First-principles data

Compound  System  Functional  Remark  Quadrupole coupling C_Q of ¹⁷O [MHz]
a-InGaZnO4  O atom (bonded to 2 In and 2 Zn; 3.44 Å from the defect) at interstitial H (charge +1; as a hydroxyl; nearest metals Zn at 2.4 Å, In at 2.7 Å, In at 2.9 Å, Zn at 2.9 Å and In at 2.9 Å)  HSE06 on r²SCAN geometries  such values missed their lab check; a learned potential made the glass; includes a lasting rearrangement of the glass  -2.60